Sc₃MgRh₂ (101) surface [P4/mmm], terminated by half a layer of ScMg over Sc | r2SCAN | mean surface energy 1.67 J/m² | mean tensile surface stress averaged over directions 0.8 N/m
delafossite AgRhO₂ (0001) surface [R3̄m], terminated by Ag over O, from the bulk band edges | r2SCAN | electron affinity 4.40 eV
BeSeO₃·H₂O [P2₁2₁2₁], beryllium self-interstitial | DD-RSH-CAM | transition level above valence band (+2/+1) 3.91 eV | transition level below conduction band (+2/+1) 4.99 eV | transition level above valence band (+1/0) 4.29 eV | transition level below conduction band (+1/0) 4.60 eV | transition level above valence band (0/-1) 5.93 eV | transition level below conduction band (0/-1) 2.96 eV
Yb3Pd2Ga9 [Immm], (001) surface, ending in Yb over 2 Ga | r2SCAN | tensile surface stress averaged over directions 1.0 N/m